First-principles data

At the WC level, HfGaZn in Imma, No. 74 (at the lattice parameters of HfGaAl) shows a density of electronic states g(E) within roughly 0.2 eV on either side of the Fermi level of 0.574 states/eV per atom.

According to DFT (LDA), MnFe2Si in Fm-3m, No. 225 (shear strain of +3.6% between the [110] and [001] directions) has a density of electronic states g(E) within roughly 0.2 eV on either side of the Fermi level of 0.984 states/eV per atom, a mean Fermi velocity ⟨vF⟩ of 1.363 10⁵ m/s, a spin polarization around the Fermi energy of 97.66 % and a largest atomic spin magnetic moment of 2.771 μ_B.